hydroxylated (101) face of α-cristobalite SiO2 with 4.9 OH nm⁻² present as single silanols, band of the C-H stretch of CH2 bonded to two C (mixed with the symmetric C-H stretch of CH2 bonded to two C; one mode per cell) at the reacting site after the step O-H* + Ir(MeCp)(chd) → O-Ir(chd)* + MeCpH (chd = 1,3-cyclohexadiene), cell area 1.6 nm² by r2SCAN+rVV10 (remark: not checked against measurements; the product may have lower forms) → infrared band strength per cell for out-of-plane polarisation 3.3 km/mol